{"compound": "full-Heusler TiCo2Si", "method": "r2SCAN meta-GGA", "shear modulus G [GPa]": 117, "Young's modulus E [GPa]": 298, "Poisson coefficient": 0.27, "calculated density [g/cc]": 6.90, "bulk modulus under hydrostatic loading [GPa]": 218, "elastic anisotropy (universal index)": 0.33}
{"compound": "Pb3O4 (lead tetroxide)", "space_group": "Pbam, orthorhombic", "method": "r2SCAN meta-GGA", "elastic stiffness C44 [GPa]": 20.6, "elastic stiffness C55 [GPa]": 11.6, "elastic stiffness C66 [GPa]": 23.4}
{"compound": "SnSr5Ge2", "space_group": "I4/mcm, tetragonal", "method": "r2SCAN meta-GGA", "R(450 nm) [%]": 51, "R(550 nm) [%]": 47, "R(633 nm) [%]": 43, "R(650 nm) [%]": 42}
{"compound": "GaAg2BaSe4", "space_group": "I222, orthorhombic", "method": "r²SCAN+rVV10", "elastic stiffness C44 [GPa]": 17.8, "elastic stiffness C55 [GPa]": 15.2, "elastic stiffness C66 [GPa]": 25.6}